DFT results

With DFT-r2SCAN, we obtain for a (130)-oriented surface of AlSiCN [#31] a surface energy of 2.55 J/m2.

With r2SCAN, quasi-harmonic to first order, we obtain for LaNi12 [#139] a mean linear thermal expansion at 300 K by r2SCAN of 11.9 10⁻⁶/K, a mean linear thermal expansion from 300 to 1000 K by r2SCAN of 12.7 10⁻⁶/K, a mean Grüneisen parameter at 300 K by r2SCAN of 1.73 and a thermal pressure coefficient at 300 K by r2SCAN of 5.65 MPa/K.

Calculations on Hg2GeSe4 [#121] (carriers: holes) with a model fitted to full electron-phonon transport (PBEsol, on bands fitted to HSE06's, with spin-orbit coupling) yield a best power factor with holes, as a mean over directions, by a model fitted to full matrix elements of 4.5 μW/(cm K²).

With r2SCAN+U with the gap of HSE06, with independent particles, we obtain for NiRh2O4 [#74] a film's extinction coefficient k at 248 nm of 1.05 and a film's refractive index n at 248 nm of 2.29.